{"formula": "BN(0001) [P63/mmc]/BaMg2As2(10-11) [P-3m1] heterojunction", "xc": "r2SCAN+rVV10 with HSE06 band edges", "valence offset (film less substrate) [eV]": -3.46, "conduction offset (film less substrate) [eV]": 0.484}
{"formula": "SrO(100) [Fm-3m]/Ca2Sn(001) [Pnma] heterojunction", "xc": "r2SCAN+rVV10 with HSE06 band edges", "valence offset (film less substrate) [eV]": -4.24, "conduction offset (film less substrate) [eV]": 0.151}
{"formula": "Li2S(111) [Fm-3m]/TlBiS2(0001) [R-3m] heterojunction", "xc": "r2SCAN+rVV10 with HSE06 band edges", "valence offset (film less substrate) [eV]": -1.58, "conduction offset (film less substrate) [eV]": 2.35}
{"formula": "SiO2(001) [P41212]/ScAlO3(100) [Pnma] heterojunction, lattice match 2", "xc": "r2SCAN+rVV10 with HSE06 band edges", "valence offset (film less substrate) [eV]": -0.793, "conduction offset (film less substrate) [eV]": 0.227}
{"formula": "NaF(100) [Fm-3m]/BaO(100) [Fm-3m] heterojunction", "xc": "r2SCAN+rVV10 with HSE06 band edges", "valence offset (film less substrate) [eV]": -4.26, "conduction offset (film less substrate) [eV]": 1.35}
{"formula": "GaAs(100) [F-43m]/HoN(100) [Fm-3m] heterojunction", "xc": "r2SCAN+rVV10 with HSE06 band edges", "remark": "4f levels left out", "valence offset (film less substrate) [eV]": 0.916, "conduction offset (film less substrate) [eV]": 1.39}
{"formula": "NaF(100) [Fm-3m]/MgTe(10-10) [P63mc] heterojunction", "xc": "r2SCAN+rVV10 with HSE06 band edges", "valence offset (film less substrate) [eV]": -4.98, "conduction offset (film less substrate) [eV]": 0.741}
{"formula": "NaCl(110) [Fm-3m]/GaN(11-20) [P63mc] heterojunction", "xc": "r2SCAN+rVV10 with HSE06 band edges", "valence offset (film less substrate) [eV]": -2.62, "conduction offset (film less substrate) [eV]": 0.871}